Calculated properties

crystal  space group  system  method  remark  result
V solute atom at the [001] symmetric tilt Σ5 (310) grain boundary in face-centred cubic Cu  -  1 solute atom per 0.81 nm²  DFT-r2SCAN  only its sign was checked against measurements  Rice-Wang change in the work of separation per solute atom (negative if embrittling) (solute left where the cleavage finds it) 0.73 eV; change in the work of separation per area (solute left where the cleavage finds it) 0.14 J/m²
Na_Ni substitutional defect in amorphous Ni55W45  -  site-averaged  DFT-r2SCAN  not checked against measurements; a learned potential made the glass; only 1 site gave a value; sites were chosen for an easy hop of the host's atom  binding energy to a neighbouring Ni vacancy (positive if they attract) -0.56 eV
hexagonal GaN  P6_3mc  iron on the gallium sublattice at a threading edge dislocation with b = 1/3⟨11-20⟩, Burgers vector 1/3⟨11-20⟩, line along [0001], glide plane (1-100), core structure: 8 ring, one defect per 10.4 Å of line  DFT-r2SCAN  -  distance from Fe to its nearest atom (at the core, charge 0) 1.82 Å; Löwdin charge of Fe (at the core, charge 0) 1.46 e; Hirshfeld moment of Fe (at the core, charge 0) 3.71 μB; distance of its best site from the core's centre (charge 0) 0.4 Å; excess Voronoi volume of its best site in the clean core (charge 0) 6.8 %
H at an interstitial site in amorphous In-Ga-Zn oxide (In:Ga:Zn = 1:3:6 at. ratio)  -  N = 154 atoms, sample 1, EF − E_CBM = 0, with respect to ½H2  HSE06 (relaxed in HSE06)  a learned potential made the glass; the activation energy is too high, to judge by measurements  lowest formation energy plus long-range migration barrier (charge +1) 0.39 eV
cubic ZrC  Fm-3m  Sn diffusing interstitially  DFT-r2SCAN  -  Bader charge of Sn (at the transition state) 0.72 e; magnetic moment of Sn (at the transition state) 0 μB; relaxation volume (at the transition state) 30.4 Å³; shortest Sn-C distance (at the transition state) 2.00 Å; shortest Sn-Zr distance (at the transition state) 2.39 Å
W replacing Si at the (131) twin boundary of C54-type TiSi2  -  areal solute density 1.37 atoms/nm², lattice parameters ordered a < b < c  DFT-r2SCAN  not checked against measurements  segregation energy from the same sort of site in bulk TiSi2 (negative if bound) (most stable site) -0.92 eV
a free-standing (101) film of 6 cation layers cut from tetragonal (P42/nmc) Hf0.5Zr0.5O2  -  indexed on a 3.6 × 3.6 × 5.2 Å cell, Hf and Zr in alternate planes, with 2 H2O taken up on each face, doped with 1 Si for Hf per 45 Å² cell, dopants in the middle layers  LDA on r2SCAN+rVV10 geometries  not checked against measurements  solution energy (taking up α-cristobalite and giving off monoclinic HfO2) 0.583 eV per Si
individual iridium adatom on the surface of monolayer 1T-HfS2  -  -  r2SCAN+rVV10  this method missed its lab check on barriers; a lower route may have been missed  hopping diffusion barrier in the easiest direction 0.450 eV
regular aluminum–tin bond near the interface of amorphous Al2O3 on SnO(001)  -  0.7 Å into the SnO from interface 1, total charge 0, reaction: Al-Sn + HF → Al-F + H-Sn  RPBE  one path at one site in one model; may include a change elsewhere in the stack; more than one step, with one saddle converged; not checked against measurements  energy of the transition state relative to the neutral site alone and HF in the gas 2.31 eV
N2H4(ads) → NH2NH(ads) + H(ads) on Mo(321) at a CO precoverage of 9.0 nm⁻²  -  surface cell area 1.11 nm²  rev-vdW-DF2  this method missed its lab check on clean surfaces' barriers; the layer rearranges into a lower form than its reference; the layer has a lower arrangement that the search missed; counts from the reactant's rearranged layer; the search may have missed a lower arrangement of the layer  activation barrier from the adsorbed reactant 1.21 eV
aqueous equilibrium [Ga(C6H4O2)2(H2O)]⁻ + C6H4O2²⁻ ⇌ [Ga(C6H4O2)3]³⁻ + H2O  -  ligand, in any protonation state: catecholate  r2SCAN-D4/SMD//B3LYP-D4 with 12 explicit outer waters  the same calculation in ωB97M-V/SMD missed its lab check; the method's mean absolute error on like measurements is 2.9 log units  log10 of the binding constant at 25 °C 11.0
the gas-phase dissociation V(vinyl)4⁺ (rearranged) → V(vinyl)3 + C2H3⁺  -  -  ωB97M-V//ωB97X-D3(BJ)  not checked against measurements; far from the other functionals  dissociation energy at 0 K 5.86 eV
ZrCl4 adsorbed on diamond(111), with one H on each top C atom  -  coverage 1.14 per nm², intact  r2SCAN+rVV10  -  net Bader charge on the adsorbate -0.02 e; vacuum level shift on adsorption 0.04 eV
amorphous InGaO_x (In/Ga = 3/1)  -  In atom (with a share of the trapped electrons; neighbours O at 2.12, 2.18, 2.19, 2.22 and 2.29 Å; nearest metal In at 3.07 Å; 2.4 Å from the defect) at an O vacancy (charge 0; the missing O was bonded to 4 In; nearest metals In at 1.7 Å, In at 2.2 Å, In at 2.4 Å, In at 2.8 Å and In at 3.3 Å)  r2SCAN ΔSCF  not checked against measurements; a learned potential made the glass; it may ionize in a larger cell  core-level In 3d binding-energy shift (relative to its element's mean in the defect-free film) -0.30 eV
diamond cubic Si  -  Te-Sb pair (Te_Si–Sb_Si), most favourable atomic arrangement for each defect charge  DD-r2SCAN  the pair may not be bound  relaxation volume (charge +2, Fermi level at the valence band top) 25.7 Å³; relaxation volume (charge +2, Fermi level at the conduction band bottom) 20.2 Å³; slope of the formation energy with tensile biaxial strain in the (001) plane (charge +2, Fermi level at the valence band top) -201 meV/%; slope of the formation energy with tensile strain under uniaxial stress along [110] (charge +2, Fermi level at the valence band top, minimum over orientations) -111 meV/%; slope of the formation energy with tensile strain under uniaxial stress along [110] (charge +2, Fermi level at the valence band top, maximum over orientations) -77 meV/%
amorphous GaZnO_x (Ga/Zn = 5/1)  -  O atom (bonded to 3 Ga at 1.80 to 2.05 Å), defect-free quenched configuration #3  r2SCAN with semicore states  such values missed their lab check; a learned potential made the glass  quadrupole coupling C_Q of ¹⁷O 4.65 MHz
gas-phase ion-pair formation e⁻ + P(OH)(OiPr)2 → P(OiPr)2⁺ + OH⁻ + e⁻  -  -  B2GP-PLYP-D3(BJ)//ωB97X-D3(BJ)  not checked against measurements  thermochemical threshold energy at 0 K 8.60 eV
single Cl atom adsorbed on a free-standing 2H-MoS2 monolayer at +4% biaxial strain  -  -  rev-vdW-DF2  not checked against measurements  formation energy when neutral (from Cl2 gas) 0.40 eV
α-quartz SiO2  -  Zr-Ge pair (Zr_Si–Ge_Si), charge -1, spin 1/2, about C1 symmetry, nucleus: Zr with 5 O at 1.92 to 2.57 Å, part of the defect, 3.15 Å from the atom with the most spin  DD-PBE0 on HSE06 geometries  a lower, rearranged state exists; the isotropic part lacks core polarization  axial ⁹¹Zr hyperfine coupling b (A∥ = a + 2b) -0.27 MHz
amorphous Al2O3 between TaN(001) electrodes with 4.8 more O per nm²  -  Al atom (bonded to 5 O at 1.93 to 2.13 Å and 1 C at 1.94 Å; bonded to the added C; 4.0 Å into the amorphous Al2O3 from the electrode's outer plane) at C on O's site (2.1 Å into the amorphous Al2O3 from the electrode's outer plane) in a stack  LAK ΔSCF on r2SCAN geometries  atoms' shifts narrowly missed their lab check; one small model of the interface; the stack has a lower, rebuilt form; the oxide's binding energies are probably too high  core-level Al 2p binding energy (from the Fermi level, calibrated to one measured line) 74.62 eV
HfZrO4  Pc  La-Al pair (La_Zr–Al_Zr), polar o-phase, (001) planes stacked Hf/Zr/Hf/Zr, q = -2  DFT-r2SCAN  -  Bader charge of O (one atom 4.1 Å from the defect's centre) -1.31 e; Bader charge of Hf (one atom 4.9 Å from the defect's centre) 2.64 e
added oxygen atom in amorphous Ru50Ti50  -  averaged over cells, excluding ZPE  DFT-r2SCAN  not checked against measurements; for H in metallic glasses such barriers are mostly above the measured ones; a learned potential made the glass  activation energy of permeation (per atom, from triplet O2 gas) -2.56 eV; activation energy of diffusion 1.88 eV
cubic Mo3Si  Pm-3n  B at an interstitial site (B_i), another low-energy site, B with 5 Mo and 2 Si neighbors, 1.51 Å from the nearest ideal Mo lattice position  DFT-r2SCAN  not checked against measurements  relative energy (above r2SCAN's most stable site, which has B next to 1 Si and 4 Mo; without zero-point energy) 0.08 eV
anatase (TiO2)  -  Ni substitutional on Ti (Ni_Ti), charge +2, spin 1, about C2 symmetry, nucleus: Ni with 6 O at 1.84 to 1.86 Å, part of the defect, 1.84 Å from the atom with the most spin  DD-PBE0 on HSE06 geometries  transition-metal guests' couplings missed their lab check; a lower, rearranged state exists  isotropic ⁶¹Ni hyperfine coupling a 17.5 MHz; axial ⁶¹Ni hyperfine coupling b (A∥ = a + 2b) 4.83 MHz